Simulation summary

Formula; Space group; System; Functional; Remark; Result
ordered MnRuRhSi₀.₅Ge₀.₅; P4̄m2; -; PET-OMat-S (machine-learned potential); -; energy of mixing from MnRuRhGe and MnRuRhSi in the F-43m structure 0.635 meV/atom
Al2Ga3Sb3Se3; Pmm2; -; PET-OMat-S (machine-learned potential); -; formation energy -0.34 eV/atom
Zr₆NbC₇; R3̄m; neutral Va_{C} center (site 4 of 4), 42-atom cell; r2SCAN; -; density of states within about 0.4 eV of the Fermi level 0.216 states/eV per atom
Pd₅SnSe₂; -; neutral Sn_{Se} center in a sheet, 32-atom cell; r2SCAN; doubtful; work function 5.10 eV
cubic perovskite SrSiO₃; -; Lu_{Sr} center, 1 in 8; PBEsol; -; "theoretical widest gap near the Fermi level 2.910 eV; theoretical gap between filled and empty levels 0.000 eV"
ZrReSe₄; -; Bi_{Re} center in a sheet, 1 in 6; r2SCAN; -; density of states within about 0.4 eV of the Fermi level 0.365 states/eV per atom
ordered Cd₀.₂₅Zn₀.₇₅S₀.₅Te₀.₅; P3m1; -; PET-MAD-S 1.6 (machine-learned potential); -; "shear modulus (Hill average) 23.90 GPa; Young's modulus (Hill average) 62.65 GPa; elastic constant C11 88.32 GPa; elastic constant C12 41.54 GPa; elastic constant C13 33.64 GPa; elastic constant C33 101.6 GPa"
CsKNH5; Cm; -; PET-MAD-S 1.6 (machine-learned potential); -; bulk modulus 10 GPa
HfPd3Al2; P-3m1; -; HSE06; -; theoretical band gap 0.00 eV
LaMn3Ge2; P63/mmc; -; PBEsol; -; "transverse speed of sound in a polycrystal 2.568 km/s; elastic Debye temperature 335.5 K"
Ti₃SiO₈; Immm; -; r2SCAN; -; volume 9.8 Å³/atom
ordered Hf₀.₅Ti₀.₅Se₁.₇₅Te₀.₂₅; -; freestanding sheet; PBEsol; -; work function 5.18 eV
Hf₂TiWNi₂Si₆; Cm; -; r2SCAN; -; "density of states within about 0.4 eV of the Fermi level 0.523 states/eV per atom; energy of mixing from HfTiNiSi3 and HfWNiSi3 in the Amm2 structure -9.314 meV/atom"
PdPS; Pbcn; sheet, 2 layers; LDA; -; ionization potential 5.98 eV
CdSnAsSb; R3m; -; PBEsol; -; theoretical band gap 0.00 eV
In₃Te₄; P4̄3m; Pb_{In} center, 1 in 12; r2SCAN; -; substitution energy -0.21 eV
Cs₂AgBiBr₆; I4/mmm; I_{Br} center, 1 in 18; r2SCAN; -; substitution energy 0.52 eV
Hf2ZrCo; Cmc21; -; OFR2; doubtful: it includes the strain energy of another functional's geometry; formation energy -0.21 eV/atom
Y₅Ru₂Au; Fmmm; neutral Arᵢ center, 32-atom cell; r2SCAN+SOC; -; density of states within about 0.4 eV of the Fermi level 0.703 states/eV per atom
CoPdMnNi; C2/m; -; r2SCAN; -; magnetic moment 1.60 μB/atom
Ba2Y2O5; C2/m; (010) surface, 8.5 Å film; LDA; -; electron affinity 0.67 eV
Pd₅Ag₇; C2/m; -; WC; -; theoretical band gap 0.00 eV
4H-Ag; P6₃/mmc; Mg_{Ag} center (site 1 of 2), 1 in 48; LDA; doubtful: it includes the strain energy of another functional's geometry; substitution energy -0.73 eV
SrH₂S₂; P3̄m1; -; r2SCAN+D4; -; hole mass (harmonic mean over directions) 0.911 m_e